rev-vdW-DF2 predicts that atomic H adsorbed on Al-terminated Al3Ti(110) precovered with 17.1 H per nm² (1.4 nm² cell) (remark: the search may have missed a lower arrangement of the layer) has a d_min(H–Al), adsorbate H to surface Al of 1.78 angstrom.